First-principles data

surface reaction RhCl(PF3)2* + Al* ⟶ Rh(PF3)2* + AlCl* on the Rh(100) slab by RPBE//rev-vdW-DF2 (remark: a bond is so stretched that an adsorbate may be little more than its pieces; the barrier may be far too high, as the path may not begin at the reactant's lowest pose) → activation energy Ea (reference: reactants adsorbed separately) 0.27 eV
CH3OH* + O* → CH3O* + OH* over Ru(0001) at an O precoverage of 5.9 per nm², simulation cell of 1.02 nm² in the surface plane by rev-vdW-DF2 (remark: this method missed its lab check on clean surfaces' barriers) → activation energy Ea (reference: reactants adsorbed separately) 0.36 eV, reverse Ea relative to isolated adsorbed products 0.06 eV, change in apparent activation energy relative to the clean surface, both measured from the gas phase 0.29 eV
surface reaction Ir(CH2CHCH2)(CO)3* + O* ⟶ Ir(CH2CHCH2)(CO)2* + CO2* on the Ir(211) slab by rev-vdW-DF2 (remark: this method missed its lab check) → activation energy Ea (reference: reactants adsorbed separately) 0.73 eV
reaction MoH2Cp2* + O* → MoH2(cyclo[CCHCHCHCH])(Cp)* + OH* on Mo(110) by rev-vdW-DF2 (remark: this method missed its lab check; an adsorbate's ring lies on the surface, and has nearly left its metal) → activation energy Ea (reference: reactants adsorbed separately) 1.55 eV
surface step ZrF4* + AlH2* → AlH2F* + ZrF3* at the Al-terminated (110) facet of D0_23-type ZrAl3 by optB88-vdW//rev-vdW-DF2 (remark: the same calculation in rev-vdW-DF2 missed its lab check) → activation energy Ea (reference: reactants adsorbed separately) 0.76 eV